tetragonal ordered In₀.₂₅Al₀.₇₅As (I-42m, No. 121); r2SCAN; E_form -0.56 eV atom⁻¹
rhombohedral Rb₃Pd₄Te₆ (R-3m, No. 166); the learned potential PET-MAD, at its own relaxed structure and not DFT's; average atomic volume at the MLIP-relaxed geometry 33.37 A^3/atom; formation energy of the structure optimised solely with a machine-learnt potential -0.677 eV atom⁻¹; MLIP hull distance at the MLIP-optimized geometry 60 meV per atom
rhombohedral Tl₃Ni₂MnCl₉ (R-3m, No. 166); r²SCAN+U+rVV10; largest local moment 4.44 μ_B; μ_0M_s 0.00 T; energy change from FM to the most stable non-FM ordering -52 meV per magnetic atom
silver indium telluride chalcopyrite; HSE06+D3; theoretical min. direct gap 1.12 eV; theoretical density 6.14 g/cm^3; formation energy ΔE_cp relative to the most competing phases -15 meV per atom; vs expt.: smallest direct gap = 1.12 eV (300 K, absorption), density = 6.12 g/cm³ (chalcopyrite, X-ray)